Q: What does HSE06 hybrid DFT give for Tl2PbI4 (C2/m, #12) (remark: without LO-TO splitting)?
A: The maximum zone-center phonon frequency (no LO-TO splitting) is 96 cm^-1.